First-principles data

[DFT-PBEsol] Ir2CuAl4 [R-3m]: ΔEf = -0.7 eV/atom
[PET-OMat-S (machine-learned potential)] CaAg3Ge [P4mm]: ΔEf = -0.2 eV/atom
[DFT-r2SCAN] CuZn2BS4 [I-4]: ΔEf = -0.7 eV/atom
[DFT-PBEsol] Zr8Co2NiPd [P422]: ΔEf = -0.3 eV/atom
[DFT-PBEsol] ordered Sc0.25Ga0.5Al0.25N [R-3m]: ΔEf = -0.9 eV/atom
[SevenNet-l3i5 (machine-learned potential)] Zr6CN5 [P4/mmm]: ΔEf = -1.6 eV/atom
[PBEsol+D3(BJ)] ordered MgSn0.5Si0.5N2 [I-42m] (remark: doubtful: it includes the strain energy of another functional's geometry): ΔEf = -0.9 eV/atom
[optB88-vdW] ordered Sr0.25Ca0.75ClBr [Cm]: ΔEf = -2.6 eV/atom
[DFT-HSE06] Sr3GeO5 [P-43m]: ΔEf = -2.6 eV/atom
[r2SCAN+D3(BJ)-ATM] BaMg2As2O8 [R-3]: ΔEf = -2.4 eV/atom
[DFT-r2SCAN] Pt6CuSb [Fm-3m]: ΔEf = -0.2 eV/atom
[DFT-r2SCAN] BaPdZn2Si [I4mm]: ΔEf = -0.4 eV/atom